Within r2SCAN, Co3Mn (P4/mmm) is found to have an average volume per atom of 11.5 Å³ per atom.
MgCN2 (P63/mmc) was studied in r2SCAN+rVV10, where its density ρ equals 2.48 g/cm³, its signed distance to the hull of all other phases (positive above) equals -323 meV/atom and its cohesive energy of the solid equals 5.57 eV/atom.
PtPdFe (P4mm) was studied in r2SCAN, where its formation energy from the elements equals -0.24 eV/atom.
Within r2SCAN+rVV10, ZrSe3 (P21/m) is found to have a density ρ of 5.66 g/cm³, a signed distance to the hull of all other phases (positive above) of -62 meV/atom and a cohesive energy of the solid of 4.76 eV/atom.